Calculated properties

With r2SCAN + Boltzmann transport with a constant relaxation time, we obtain for Bi2Ge3Te6 (R3m) (r2SCAN structure) (remark: this method missed its lab check on Hall coefficients for a constant mean free path; without dispersion, so weakly bound layers or chains may lie too far apart; its Fermi surface is small, so slight doping could change this greatly; it has a gap, or nearly one, in some functional, so may be no metal; a component's sign depends on the scattering that is assumed) a normal Hall coefficient at 295 K (low field along a, negative for n-type conduction) of -711 ×10⁻¹⁰ m³/C, an ordinary weak-field Hall coefficient at 295 K with the field along the c axis (negative for electron-like carriers) of -86.9 ×10⁻¹⁰ m³/C and an ordinary Hall effect (OHE) coefficient averaged over orientations at 295 K (weak field, negative for electrons) of -503 ×10⁻¹⁰ m³/C.
With optB88-vdW//rev-vdW-DF2, we obtain for scission of Rh(CH2CHCH2)3* into Rh(CH2CHCH2)2(CH2CCH2)* and H* on Si-terminated MnP-type RhSi(011) (cell axes ordered b < a < c) (remark: this method puts whole depositions too far uphill) a reaction energy at infinite separation of the adsorbed species of -1.19 eV.